- W (Im$\bar{3}$m, no. 229), periodically ordered alloy containing 1 Ta_W per 16 W lattice sites, neutral W$_{15}$Ta supercell, space group Pm-3m, uniaxial tension along [100], transverse stresses relaxed: r2SCAN meta-GGA transverse strain along [010] at 1% tensile strain -0.3 %, transverse strain along [010] at 2.5% tensile strain -0.6 %, transverse strain along [010] at 5% tensile strain -1.3 %, transverse strain along [010] at 7.5% tensile strain -2.0 %, transverse strain along [010] at 10% tensile strain -2.7 %, transverse strain along [010] at 12.5% tensile strain -3.5 %
- Ru (P6$_{3}$/mmc, no. 194), periodically ordered alloy containing 1 Hf_Ru per 16 Ru lattice sites, Ru$_{15}$Hf (P$\bar{6}$m2), uncharged cell, stretched in the [0001] direction with all other strains free to relax: r2SCAN meta-GGA (remark: run without spin, though a magnetic state lies lower at the highest stress) transverse strain along [2$\bar{1}$$\bar{1}$0] at 15% tensile strain -2.8 %